Crystal & System & Functional & Remark & Molecular E$_{ads}$, negative for exothermic adsorption [eV] \\
\hline
Cu native-oxide surrogate, Cu$_{2}$O(100) with 5.6 bridging OH per square nanometer & HfCl4 adsorbed on a full inhibitor layer of butylphosphonic acid (bound by BuPO3H2 + OH* → PC4H10O3* + H2O; 5.6 per nm²), 1.43 nm² cell & HSE06-D3(BJ)//r2SCAN+rVV10 & not checked against measurements & -0.37 \\